First-principles data

[PW91] B1 titanium(IV) carbide, -0.5% [111] uniaxial strain: electronic density of states near the Fermi level (within about 0.2 eV) = 0.146 states/eV per atom
[PET-OMat-S (machine-learned potential)] zinc-blende ZnS, biaxially strained by +1.6% in the (001) plane: total energy per atom referenced to zero strain = 2.815 meV/atom, average in-plane normal stress (+ tensile, − compressive) = 1.411 GPa